First-principles data

CdZnSe2 [R3m], +4.5% biaxial strain in the (0001) plane / SevenNet-l3i5 (machine-learned potential) / E(ε) − E(0): 27.25 meV/atom / average in-plane stress (σxx + σyy)/2 (tensile > 0): 3.498 GPa
ordered TiSi0.5Ge0.5 [C2/m], ε_biax = -3.6% in the (010) plane / MACE-MPA-0 (machine-learned potential) / E(ε) − E(0): 23.69 meV/atom / average in-plane stress (σxx + σyy)/2 (tensile > 0): -6.973 GPa
2H-WSSe [P63mc], +5.4% shear, axes [0001] and [11-20] / PET-OMat-S+D3(BJ) (machine-learned potential) / E(ε) − E(0): 2.345 meV/atom / stress in shear: 0.658 GPa
C1 Hf2 N2 Ti1 [P3m1], ε_biax = +1% in the (11-20) plane / SevenNet-l3i5 (machine-learned potential) / E(ε) − E(0): 2.896 meV/atom / average in-plane stress (σxx + σyy)/2 (tensile > 0): 4.027 GPa
In4GaAs2Sb3 [Cm], +0.75% biaxial strain in the (100) plane / DFT-PBEsol / E(ε) − E(0): 0.952 meV/atom / average in-plane stress (σxx + σyy)/2 (tensile > 0): 0.674 GPa
Na2MgSn [P63/mmc], +1% uniaxial strain along [0001] / DFT-PBEsol / E(ε) − E(0): 0.232 meV/atom / uniaxial tensile stress (negative in compression): 0.384 GPa
Ba2 O6 Ti1 Zr1 [Pmm2], (010) biaxial strain, ε∥ = +1%, ε⊥ = 0 / DFT-PBE / E(ε) − E(0): 2.274 meV/atom / average in-plane stress (σxx + σyy)/2 (tensile > 0): 2.854 GPa
zinc(II) oxide, +3% uniaxial strain parallel to [0001] / rigid-ion Morse (force field) / E(ε) − E(0): 3.531 meV/atom / uniaxial tensile stress (negative in compression): 3.501 GPa
alane [R-3c], ε_biax = -0.8% in the (0001) plane / DFT-PBEsol / E(ε) − E(0): 0.448 meV/atom / average in-plane stress (σxx + σyy)/2 (tensile > 0): -0.627 GPa
Li5SbO5 [C2/m], -1.5% uniaxial strain along [001] / PET-OMat-S (machine-learned potential) / E(ε) − E(0): 1.388 meV/atom / uniaxial tensile stress (negative in compression): -2.971 GPa
Al1 Ga2 N4 Y1 [Pm], ε_biax = -0.8% in the (001) plane / PET-OMAD-S (machine-learned potential) / E(ε) − E(0): 1.498 meV/atom / average in-plane stress (σxx + σyy)/2 (tensile > 0): -2.303 GPa
N6 Nb3 Ta2 V1 [P3m1], +2% uniaxial strain parallel to [1-100] / PET-MAD-S 1.6 (machine-learned potential) / E(ε) − E(0): 6.467 meV/atom / uniaxial tensile stress (negative in compression): 9.680 GPa
zinc-blende gallium(III) nitride, ε_biax = +1.5% in the (001) plane / DFT (LDA) (remark: doubtful: it includes the strain energy of another functional's geometry) / E(ε) − E(0): 14.97 meV/atom
La2GeBr2, sheet, +2.4% biaxial strain in its plane / DFT (LDA) / E(ε) − E(0): 8.282 meV/atom / mean in-plane stress (σxx + σyy)/2 (negative in compression): 1.708 N/m
paraelectric lithium tantalate, (0001) biaxial strain, ε∥ = +4.5%, ε⊥ = 0 / DFT-PBEsol (remark: doubtful: two programs disagree under PBEsol) / E(ε) − E(0): 39.41 meV/atom
magnesium metagermanate [C2/m], +1.5% [100] uniaxial strain, lateral dimensions fixed / PET-MAD-S 1.6 (machine-learned potential) / E(ε) − E(0): 1.321 meV/atom / uniaxial tensile stress (negative in compression): 2.514 GPa
Li2TaNbO6 [C2], -1% uniaxial strain along [001] / DFT-PBEsol / E(ε) − E(0): 0.598 meV/atom / uniaxial tensile stress (negative in compression): -1.066 GPa
cubic perovskite BTO, -1% uniaxial strain parallel to [111] / DFT-PBEsol / E(ε) − E(0): 1.276 meV/atom / uniaxial tensile stress (negative in compression): -3.140 GPa
Ba1 O6 Sn1 Sr1 Ti1 [Pmmm], ε_biax = -1.2% in the (100) plane / rigid-ion Morse (force field) / E(ε) − E(0): 3.427 meV/atom / average in-plane stress (σxx + σyy)/2 (tensile > 0): -3.588 GPa
Sc2In3Al3N8 [Cmm2], +1.5% shear strain between [100] and [001] / PET-OMAD-S (machine-learned potential) / E(ε) − E(0): 0.731 meV/atom / stress in shear: 1.186 GPa
O4 Pa1 Y1 [I41/amd], ε_biax = +1.5% in the (001) plane / MACE-MPA-0+D3(BJ) (machine-learned potential) / E(ε) − E(0): 7.648 meV/atom / average in-plane stress (σxx + σyy)/2 (tensile > 0): 6.187 GPa
Hf1 Mg1 O7 Si2 [C2], +3% [010] uniaxial strain, lateral dimensions fixed / DFT-PBE / E(ε) − E(0): 7.136 meV/atom / uniaxial tensile stress (negative in compression): 6.804 GPa
Er [Fm-3m], +1.6% uniaxial strain along [001] / MACE-MPA-0 (machine-learned potential) / E(ε) − E(0): 1.078 meV/atom / uniaxial tensile stress (negative in compression): 0.709 GPa
Ag1 Cs4 Li1 O8 V2 [Cm], -1.5% uniaxial strain parallel to [100] / DFT-PBEsol / E(ε) − E(0): 0.442 meV/atom / uniaxial tensile stress (negative in compression): -0.427 GPa